DFT results

Crystal & Symmetry & Theory & Cell volume per atom [A^3/atom] \\
\hline
VReS₂Se₂ & P3m1, no. 156 & PBE+D3(BJ) & 17.4 \\
trigonal AlGa$_3$N$_4$ & P3m1, #156 & GFN1-xTB (tight binding) & 12.8 \\
orthorhombic C$_2$HfSi$_2$Sn & Imm2, #44 & r²SCAN & 14.9 \\
ScSi2NbTe8 & Cm & PET-MAD-S 1.6 (machine-learned potential) & 29.4 \\